Calculated properties

According to DD-r²SCAN, Cd_Al in α-aluminum(III) oxide (spin-polarized, total moment 2 μB at charge state +1 and 1 μB at charge state 0) has a mass-weighted displacement ΔQ between charge states +1 and 0 of 2.44 amu^½ Å and a maximum displacement of any atom between the q = +1 and q = 0 geometries of 0.18 Å. At the HISS level, W_Hf in monoclinic hafnium(IV) oxide (spin-polarized, total moment 1 μB at charge state +1 and 2 μB at charge state 0) shows a mass-weighted displacement ΔQ between charge states +1 and 0 of 1.71 amu^½ Å and a maximum displacement of any atom between the q = +1 and q = 0 geometries of 0.10 Å.